Calculated properties

Compound	Symmetry	Theory	Result
orthorhombic Sr2LaIr	Amm2	r²SCAN+rVV10	average volume per atom 37 Å^3/atom
triclinic Cu2MnZr8(PO4)12	P-1	r²SCAN+U	P 3p electron count per atom (filled states) 1.0; barycentre of the filled part of the P 3p band referenced to the valence band edge Ev -7.10 eV; O 2p electron count per atom (filled states) 5.0; barycentre of the filled part of the O 2p band referenced to the valence band edge Ev -4.80 eV
Y2GaAlGe	Pmmn	DFT-r2SCAN	shortest Al–Ge bond length 2.48 angstrom; shortest Ga–Al bond length 2.52 angstrom; shortest Y–Ge bond length 2.95 angstrom
monoclinic Ba4CaCu2Cr4F28	C2	r²SCAN+U	shortest Cr–F bond length 1.76 angstrom; shortest Cu–F bond length 1.83 angstrom; shortest Ca–F bond length 2.29 angstrom; shortest Ba–F bond length 2.58 angstrom
triclinic C22H12N2O2S	P-1	r²SCAN+rVV10	average electron effective mass 8.30 m_0
triclinic Y2MoO3(SeO3)3	P-1	DFT-r2SCAN	O 2p electron count per atom (filled states) 4.8; barycentre of the filled part of the O 2p band referenced to the valence band edge Ev -2.70 eV
monoclinic CsKSnSe2S	C2/m	r²SCAN+rVV10	shortest Sn–Se bond length 2.46 angstrom; shortest Sn–S bond length 2.49 angstrom; shortest K–Se bond length 3.22 angstrom; shortest Cs–Se bond length 3.57 angstrom
orthorhombic BaAuGe2	Cmcm	DFT-r2SCAN	ΔHf -0.6 eV atom⁻¹
tetragonal La5ZnGa2	I4/mcm	DFT-r2SCAN	ΔHf -0.4 eV atom⁻¹
rhombohedral BaBiF6	R-3m	DFT-r2SCAN	F 2p electron count per atom (filled states) 5.6; barycentre of the filled part of the F 2p band referenced to the valence band edge Ev -3.45 eV
KLiZrTe3	P21/m	r²SCAN+rVV10 shifted to the HSE06 gap	computed offset of the absorption onset above the band gap 0.18 eV; direct absorption onset at α = 10 μm⁻¹ 1.34 eV; linear absorption coefficient (direct transitions, 589 nm) 15 per μm; theoretical maximum power conversion efficiency of a 0.5 μm thick solar cell from direct absorption 26.5 %
monoclinic MgHf2Ti3N6	C2/m	DFT-r2SCAN	shortest Ti–N bond length 2.06 angstrom; shortest Hf–N bond length 2.15 angstrom; shortest Mg–N bond length 2.19 angstrom